crystal	space group	case	theory	remark	result
SrAg2GaSi	I4mm	(100) surface, 4.4 Å film	GGA-PBEsol	doubtful	density of states within about 0.2 eV of the Fermi energy 0.447 states/eV per atom
wurtzite InBi	-	-	WC	-	calculated bandgap energy 0.00 eV
Hf5Ru4Zn	P4/mmm	(101) surface, 12.6 Å film	GGA-PBEsol	-	calculated bandgap energy 0.00 eV
VW4Ge2Si8	Fmm2	neutral vanadium on the Ge site, supercell size: 45 atoms	r²SCAN	-	density of states within about 0.4 eV of the Fermi energy 0.227 states/eV per atom